{"formula": "Pd on Pd(100), at 600 K and 50 ML/s", "xc": "PBE hop and exchange barriers with kinetic Monte Carlo", "proportion of atoms substituted into the seed layer by exchange [%]": 0.0}
{"formula": "gold deposited at 3 monolayers per second on the (100) surface of palladium held at 370 K and −2% strain", "xc": "PBE hop and exchange barriers with kinetic Monte Carlo", "proportion of atoms substituted into the seed layer by exchange [%]": 0.0}